DFT results

r2SCAN predicts that Rh2ZrHf [#63] has an ε_1 at 633 nm of -0.21 and an imaginary dielectric function ε_2(633 nm) of 20.

r2SCAN+rVV10 predicts that BiIn2Mg [#123] has a reflectance dip wavelength of 540 nm and a reflectance at the dip minimum of 70 %.

r2SCAN gives InAu3Ag4Ba2 [#115] a stiffness coefficient c11 of 69.4 GPa, a stiffness coefficient c12 of 43.6 GPa, a stiffness coefficient c13 of 58.5 GPa, a stiffness coefficient c33 of 88.0 GPa, a stiffness coefficient c44 of 13.4 GPa and a stiffness coefficient c66 of 13.3 GPa.

r2SCAN+rVV10 shifted to the HSE06 gap predicts that Na5SbS4Br2 [#38] has a direct-transition absorption onset at α = 1 × 10⁴ cm⁻¹ of 3.67 eV, a calculated absorption onset relative to the band gap of 0.31 eV, a direct-transition absorption onset at α = 10 × 10⁴ cm⁻¹ of 3.88 eV, a 589 nm absorption coefficient due to k-conserving transitions of 0.00 per μm and a photovoltaic efficiency limit of a 0.5 μm film from direct optical transitions of 0.6 %.

r2SCAN gives La2RhPd3Sn4 [P-4m2] an imaginary part of the interband dielectric function at 3 eV of 9.3 and an imaginary part of the interband dielectric function at 5 eV of 7.4.

r2SCAN+U gives MnMgY2O6 [#14] an electron DOS mass m_de of 3.2 mₑ, a 300 K effective density of conduction-band states N_C of 1.4e+20 cm⁻³, an energy distance to the next-lowest conduction band with the same spin orientation of 0.00 eV, an energy offset to the CBM of the other spin channel of 0.68 eV, a hole eff. mass of 4.2 mₑ and a hole density-of-states effective mass of 6.8 mₑ.

r2SCAN+rVV10 predicts that NH4AgMoS4 [#82] has an electron DOS mass m_de of 2.3 mₑ, a 300 K effective density of conduction-band states N_C of 8.5e+19 cm⁻³, an energy of the next conduction band above the lowest one of 0.05 eV, a hole eff. mass of 2.0 mₑ, a hole density-of-states effective mass of 8.3 mₑ and an effective density of states in the valence band at 300 K of 6e+20 cm⁻³.

r2SCAN predicts that Sc2Ge5 [Pmmn] has a mean Bader charge on scandium atoms of 1.50 e and a mean Bader charge on germanium atoms of -0.60 e.

r2SCAN predicts that PdCo2V2 [#127] has an interband ε_2 averaged over 800–2500 nm of 49.

r2SCAN predicts that MnCu2S3 [#36] has an atomic volume of 18 A^3/atom.

r2SCAN gives In2YSr [#123] a bulk resistivity times mean free path along the axis where the product is largest of 17.5 ×10⁻¹⁶ Ω m².

r2SCAN gives Al2PdRu [#123] a minimum Ru–Al interatomic distance of 2.55 Å and a minimum Pd–Al interatomic distance of 2.67 Å.

r2SCAN shifted to the HSE06 gap predicts that Na3PaF8 [Pm-3m] has a direct-transition absorption onset at α = 10 × 10⁴ cm⁻¹ of 6.88 eV, a 589 nm absorption coefficient due to k-conserving transitions of 0.00 per μm and a photovoltaic efficiency limit of a 0.5 μm film from direct optical transitions of 0.0 %.

r2SCAN gives Ga2CuPt4Fe [#123] a mean Bader charge on iron atoms of 0.88 e, a mean Bader charge on platinum atoms of -0.74 e, a mean Bader charge on copper atoms of 0.37 e and a mean Bader charge on gallium atoms of 0.85 e.

r2SCAN+rVV10 predicts that CrCuK2Se4 [#70] has a n(K 3p) per atom summed over filled states of 6.0, an occupied K 3p band centre relative to E_F of -13.87 eV, a n(Cu 3d) per atom summed over filled states of 9.6, an occupied Cu 3d band centre relative to E_F of -2.53 eV, a n(Cr 3d) per atom summed over filled states of 5.0 and an occupied Cr 3d band centre relative to E_F of -2.55 eV.

r2SCAN predicts that Ga4PdNi3La2 [#115] has a n(La 5d) per atom summed over filled states of 2.2, an occupied La 5d band centre relative to E_F of -2.57 eV, a n(La 4f) per atom summed over filled states of 0.2, an occupied La 4f band centre relative to E_F of -1.70 eV, a n(Ni 3d) per atom summed over filled states of 8.9 and an occupied Ni 3d band centre relative to E_F of -1.76 eV.